First-principles data

With binary-encounter-Bethe (BEB) theory on G0W0 levels//ωB97X-D3(BJ), we obtain for gaseous WCp2H (name: bis(cyclopentadienyl)hydridotungsten) (remark: not checked against measurements) an electron-impact total ionization cross section (TICS) at 8 eV of 1.06 Å², an electron-impact total ionization cross section (TICS) at 10 eV of 2.55 Å², an electron-impact total ionization cross section (TICS) at 12 eV of 4.95 Å², an electron-impact total ionization cross section (TICS) at 15 eV of 8.96 Å², an electron-impact total ionization cross section (TICS) at 20 eV of 15.8 Å² and an electron-impact total ionization cross section (TICS) at 30 eV of 25.1 Å².
With optB86b-vdW on r2SCAN geometries, we obtain for Sc on Ti's site in TiC [Fm-3m] (rich limits set by the pure elements or spontaneous vacancies, ignoring other compounds) (remark: not checked against measurements) a dissolution energy of Sc from bulk Sc (Ti-rich) of 0.16 eV and a dissolution energy of Sc from bulk Sc (C-rich) of -0.70 eV.
With HSE06, we obtain for interstitial Mo in α-Al2O3 [R-3c] (net spin 1 μB at charge +1 and 0 μB at charge 0) (remark: such values missed their lab check) an emission linewidth at 0 K for electron capture by the +1 charge state of 0.73 eV and a PL FWHM (0 K, hole capture, initial charge 0) of 0.74 eV.
Calculations on an O atom (bonded to 2 In and 2 Zn; 3.17 Å from the defect) at an O vacancy holding one H (charge +1; as H on metal; the missing O was bonded to 2 In and 2 Zn; nearest metals Zn at 1.7 Å, In at 2.0 Å, In at 2.6 Å, Zn at 2.8 Å and Zn at 3.0 Å) in non-crystalline In–Ga–Zn oxide with [In]:[Ga]:[Zn] = 5:1:6 with r2SCAN (remark: not checked against measurements; a learned potential made the glass; without the cell's charged background, about 0.2 eV higher per unit of positive charge; with the core hole its sign may differ) yield an initial-state ΔBE(O 1s) vs. the O mean in the defect-free film of 0.28 eV and an initial-state ΔBE(O 1s) vs. the same atom without the defect of 0.26 eV.
With transition-state theory on RPBE with r2SCAN+rVV10's prefactor, we obtain for a single Hf adatom on bare W-terminated WC(0001) (remark: the same calculation in r2SCAN+rVV10 missed its lab check on barriers; only a scale, as the barrier is under 3 kT) a hopping rate per path in the easiest direction at 400 °C of 8.4e+10 s⁻¹.
With HSE06, we obtain for In on As's site near the interface of HfO2 on In-terminated InAs(001) (8.2 Å into the InAs from interface 1, the upper cation-terminated (001) face of InAs against HfO2, at a site bonded to 4 In) (remark: one site in one model; one charge is only metastable; this method missed its lab check) a 0/-1 trap level above the InAs valence band edge of 0.58 eV, a (0/-1) charge transition level below the CBM of InAs of -0.34 eV, an E_t − E_v (0/-1), a-HfO2 of 3.14 eV, a separation between the amorphous HfO2 conduction-band edge and the 0/-1 trap level, E_C − E_t of 2.41 eV, a -1/-2 trap level above the InAs valence band edge of 0.88 eV and a (-1/-2) charge transition level below the CBM of InAs of -0.63 eV.
Calculations on a pair made of a native O interstitial and Al incorporated on the Y sublattice (O_i–Al_Y) in cubic Y2O3 (charge -2, C1 symmetry, local vibrational mode: the 3rd highest of 5, mainly a stretch of O-Al) with r2SCAN yield a mode kinetic energy fraction on O at 1.80 Å from the defect's Al of 0.48, a KE(defect Al)/KE(mode) of 0.28, a mode kinetic energy fraction on O at 1.83 Å from the defect's Al of 0.08 and an angle between ⟨110⟩ and the displacement of the defect Al atom of 19 °.
With ωB97M(2) with measured sublimation enthalpies, we obtain for the reaction Ni(EtCp)2(g) + 14 HCOOH(g) → Ni(s) + 28 CO(g) + 23 H2(g) (remark: the same calculation in ωB97M-V missed its lab check) a ΔH(298 K) of reaction of 21.87 eV.
Calculations on F at an interstitial site (F_i) in zinc-blende AlAs [F-43m, no. 216] (defect charge -1, carrier-phonon scattering not included) with r2SCAN + T-matrix and Boltzmann transport (remark: this method missed its lab check on dopants that give free carriers; the defect's scattering is probably a little low) yield a 300 K lattice thermal conductivity at a defect density of 1E17 cm-3 of 100 W/(m K), a lattice component of the thermal conductivity at 300 K with 1 × 10¹⁸ defects per cm³ of 98.3 W/(m K), a lattice heat conductivity for 1 × 10¹⁹ defects per cubic centimeter at 300 K of 83.5 W/(m K), a lattice thermal conductivity (LTC) with 1 × 10^20 defects/cm^3 at T = 300 K of 45.1 W/(m K) and a lattice thermal conductivity (LTC) with 1 × 10^21 defects/cm^3 at T = 300 K of 17.5 W/(m K).
With optB88-vdW//rev-vdW-DF2, we obtain for the reaction Hf(N(CH3)2)3Cp(NH)* → Hf(HN(CH3)2)(N(CH3)2)2CpN* on Hf/N-terminated HfN(100) (remark: this method puts whole depositions too far uphill) a reaction energy with each species adsorbed separately of 0.89 eV.
Calculations on B bound to the Co vacancy in CoSi [P213, no. 198] with PBEsol on rescaled r2SCAN geometries (remark: not checked against measurements) yield a common logarithm of the vacancy content per matrix atom that puts half of the B in B–vacancy complexes at 100 °C of -9.3, a common logarithm of the vacancy content per matrix atom that puts half of the B in B–vacancy complexes at 400 °C of -5.8 and a common logarithm of the vacancy content per matrix atom that puts half of the B in B–vacancy complexes at 800 °C of -4.1.
Calculations on an O atom (neighbours Ga at 1.92 Å (which has 4 O), Ga at 2.02 Å (4 O), In at 2.32 Å (6 O), In at 2.41 Å (7 O); 2.63 Å from the defect) at an O vacancy with one H 4.4 Å away (charge +1; as H on metal; the missing O was bonded to 1 In and 2 Ga; the metals nearest to the vacant site are Ga at 2.1 Å, Ga at 2.5 Å, In at 2.7 Å, In at 3.1 Å and Ga at 3.2 Å) in a-In-Ga-O (cation ratio In:Ga = 2:1) with r2SCAN (remark: not checked against measurements; a learned potential made the glass; without the cell's charged background, about 0.2 eV higher per unit of positive charge; with the core hole its sign may differ) yield an initial-state ΔBE(O 1s) vs. the O mean in the defect-free film of 0.35 eV and an initial-state ΔBE(O 1s) vs. the same atom without the defect of 1.19 eV.
Calculations on a pair made of Ga incorporated on the Hf sublattice and Al incorporated on the Hf sublattice (Ga_Hf–Al_Hf) in ordered Hf0.5Zr0.5O2 [Pc, no. 7] (polar orthorhombic phase, Hf and Zr in alternate (001) planes, charge -1, spin 1/2, about C1 symmetry, nucleus: Zr with 7 O at 2.02 to 2.31 Å, 2.22 Å from the atom with the most spin) with r2SCAN on HSE06 geometries (remark: this charge is never the stable one; the isotropic part lacks core polarization; in a test radical the isotropic part was over 25% off the all-electron value) yield a ⁹¹Zr dipolar hyperfine term T (A∥ = a_iso + 2T) of -0.54 MHz.
Calculations on a Ga atom (bonded to 4 O; 3.95 Å from the defect) at an O vacancy holding one H (charge +1; as H on metal; the missing O was bonded to 1 In, 1 Ga and 1 Zn; nearest metals Zn at 1.8 Å, In at 2.0 Å, Ga at 2.5 Å, Ga at 3.3 Å and In at 3.7 Å) in InGaZnO4 quenched into the amorphous state at 3 K ps⁻¹ with HSE06 on r2SCAN geometries (remark: such values missed their lab check; a learned potential made the glass) yield a ⁷¹Ga QCC (C_Q) of -22.0 MHz.
With harmonic transition-state theory on RPBE//rev-vdW-DF2, we obtain for HCOOH* → HCOO* + H* on Ru(0001) precovered with 5.9 O/nm² (supercell area of 1.02 nm²) (remark: any barrier to entering the layer is left out) a log10(s_r) at 300 °C, with s_r the reactive sticking coefficient without blocking by the layer of -5.8.
With binary-encounter-Bethe (BEB) theory on G0W0 levels//ωB97X-D3(BJ), we obtain for gaseous BMe2(CH2Ph) (name: (benzyl)dimethylborane) (remark: this method missed its lab check) a maximum total ionisation cross section by electron impact of 25.7 Å².
With HSE06 on r2SCAN geometries, we obtain for an O atom (bonded to 2 In and 2 Ga; 2.73 Å from the defect) at interstitial H (charge -1; as H on metal; nearest metals Ga at 1.5 Å, Ga at 2.4 Å, Ga at 2.8 Å, Ga at 3.1 Å and Ga at 3.3 Å) in non-crystalline In–Ga–Zn oxide with [In]:[Ga]:[Zn] = 2:3:1 (remark: such values missed their lab check; a learned potential made the glass; usually not the lowest form at this charge; includes a lasting rearrangement of the glass) a ¹⁷O QCC (C_Q) of 1.67 MHz.
Calculations on CO on Mo(321) in the presence of 9.0 nm⁻² of preadsorbed CO (supercell area of 1.11 nm²) with rev-vdW-DF2 (remark: this method missed its lab check on clean surfaces; the surface itself rearranges; the layer rearranges into a lower form than its reference; the search may have missed a lower arrangement of the layer) yield an E_ads (negative if bound) of -1.27 eV and a ΔE_ads relative to the clean surface (positive = weaker adsorption) of 0.96 eV.
With HISS, we obtain for an S vacancy near the interface of a-SiO2 on ML MoS2 (1.5 Å into the monolayer MoS2 from interface 2, total charge +1, reaction: H in the S vacancy → the vacancy + H on a nearby anion) (remark: one path at one site in one model; may include a change elsewhere in the stack; not checked against measurements) an E_a,fwd of 1.75 eV, a back-reaction barrier, E_b,rev of 1.20 eV and an energy of reaction (final minus initial state) of 0.54 eV.
Calculations on initially bare Si0.5Ge0.5(100), with buckled dimers (p(2×2)), after adsorbing 8.2 H per nm² (1.23 nm² cell) with RPBE//r2SCAN+rVV10 (remark: a rebuilt layer, which a real surface needn't reach; one random arrangement of the alloy; r2SCAN+rVV10 missed its lab check on level shifts) yield a modification-induced vacuum level shift, measured against the potential deep inside the slab of -0.19 eV.
With r2SCAN+rVV10, we obtain for the band of the antisymmetric deformation of CH3 bonded to Al (mixed with the antisymmetric deformation of CH3 bonded to Si; 2 modes per cell) at the reacting site after the step SiMe3* → SiMe2* + Me* (earlier: SiMe3(NMe2) dissociates at its bond to NMe2) on bare aluminum (111) substrate (1.1 nm² surface cell) (remark: the product may have lower forms) a contrib. of named motion to band of 67 %.
Calculations on an In atom (neighbours O at 2.03, 2.07, 2.08 and 2.11 Å; nearest metal Ga at 3.32 Å; 2.54 Å from the defect) at interstitial H (charge +1; as a hydroxyl; nearest metals In at 2.5 Å, In at 2.5 Å, In at 2.7 Å, Zn at 3.0 Å and In at 3.3 Å) in non-crystalline In–Ga–Zn oxide with [In]:[Ga]:[Zn] = 2:1:2 with HSE06 ΔSCF on r2SCAN geometries (remark: not checked against measurements; a learned potential made the glass; without the cell's charged background, about 0.2 eV higher per unit of positive charge) yield a ΔBE(In 3d) relative to the In mean in the defect-free film of 0.66 eV.
Calculations on the aqueous cleavage of the B-O bond of B(OH)2-OSi(OH)3 (a cluster model of borosilicate glass) by HF2⁻ (1 further explicit water, etchant at 1 mol/L, associative path) with DLPNO-CCSD(T)/CBS//B3LYP-D4 plus ωB97M-V/SMD solvation (remark: this method missed its lab check; the change with temperature is unreliable; with so few waters the barrier may be far off) yield a base-10 logarithm of the per-bond Eyring rate in s⁻¹ at 80 °C and an etchant concentration of 1 mol L⁻¹ of 4.0.
Calculations on W at an interstitial site (W_i) in monoclinic HfO2 (total spin moment of 1 μB in the +3 charge state and 0 μB in the +2 charge state) with HSE06 (remark: such energies were too low in their lab check) yield an E_em for electron capture at q = +3 (vertical, if radiative) of 1.71 eV and a vertical optical transition energy for electron ionization at q = +2 of 3.43 eV.